r2SCAN+rVV10 run on clean (110) InP, reaction GaCl(g) → GaCl* (adsorption of a growth species), 1.47 nm² supercell finished: shortest bond from the adsorbed Ga to the surface's P = 2.49 Å, shortest bond from the adsorbed Ga to the surface's In = 2.91 Å, shortest bond from the adsorbed Cl to the surface's In = 2.65 Å